{"formula": "hydroxylated α-Al₂O₃(0001) (15.3 bridging OH/nm²)", "case": "band of the O-H stretch of OH bonded to two Al (the lower in wavenumber of 2 such; 2 modes per cell) at the reacting site before the step O-H* + Hf(OMe)4 → O-Hf(OMe)3* + MeOH, 1.4 nm² supercell", "xc": "DFT (PBEsol)", "remark": "not checked against measurements", "surface-normal component of the infrared intensity per cell [km/mol]": 14}
{"formula": "Al", "sg": "Fm-3m", "case": "free-standing [111] NW (diameter 0.75 nm), 19 atoms per period", "xc": "RPBE on rescaled r²SCAN geometries", "remark": "not checked against measurements", "energy per atom relative to the bulk crystal at 0 K [eV per atom]": 0.540, "excess energy normalized by the nominal surface area at 0 K [J m⁻²]": 0.98}
{"formula": "single gas-phase pair of neutral Na and Tl atoms", "case": "most stable electronic state found within the spin-unrestricted approach", "xc": "scalar-relativistic r²SCAN", "expectation value of the total spin-squared operator S² at r = 2 Å": 2.01, "expectation value of the total spin-squared operator S² at r = 2.2 Å": 2.01, "expectation value of the total spin-squared operator S² at r = 2.4 Å": 2.01, "expectation value of the total spin-squared operator S² at r = 2.6 Å": 2.01, "expectation value of the total spin-squared operator S² at r = 2.8 Å": 2.01}
{"formula": "O interstitial near the amorphous Al₂O₃/amorphous InGaZn₄O₇ interface", "case": "0.3 Å into the amorphous Al2O3 from interface 2, bonded to 1 Al + 1 O at charge 0, bonded to 2 Al + 1 Ga at charge -2, Fermi level at the VBM of amorphous InGaZn4O7, against O2 molecules", "xc": "hybrid DFT (HSE06)", "remark": "one site in one model; not converged with the cell's size; not checked against measurements", "ΔE_f, charge state -1 [eV]": 2.53, "ΔE_f, charge state -2 [eV]": 3.98}